{"formula": "ordered Ba₁.₅Sr₀.₅MgSi₂O₇", "sg": "Cm, monoclinic", "xc": "r²SCAN+rVV10, without spin-orbit coupling, averaged at 300 K, over all directions", "average hole effective mass [m0]": 7.78}
{"formula": "(101̄0)-oriented As2 In2 Sr1 surface", "sg": "P6₃/mmc, hexagonal", "xc": "r²SCAN", "adsorption energy of the undissociated H₂ molecule with the r²SCAN meta-GGA [eV]": -0.07}
{"formula": "Sc5 Se7", "sg": "C2/m, monoclinic", "xc": "r²SCAN", "formation energy per atom [eV per atom]": -1.90}
{"formula": "O19 Sr7 W4", "sg": "C2/m, monoclinic", "case": "point defect Nb(W)", "xc": "r²SCAN, against HSE06's band edges", "donor level below the CBM [eV]": 2.95, "acceptor ionization energy [eV]": 1.25, "distance of the deepest charge transition level from the closer band edge [eV]": 1.25}
{"formula": "B1 Ba3 O3 Sb1", "sg": "P6₃/mmc, hexagonal", "xc": "HSE", "theoretical bandgap [eV]": 2.38}
{"formula": "Pd3Tl2SeS", "sg": "R3m", "xc": "r²SCAN", "atomic volume [Å³/atom]": 20.7}
{"formula": "Lu4 O12 Zr3", "sg": "P1̄, triclinic", "xc": "r²SCAN", "D_calc [g/cm³]": 8.00, "ΔE vs. competing phases [meV atom⁻¹]": -18, "energy of cohesion [eV per atom]": 7.43}
{"formula": "MnNi6Zn", "sg": "P4/mmm", "case": "(110) surface", "xc": "r²SCAN", "surface energy per unit area [J/m2]": 2.30}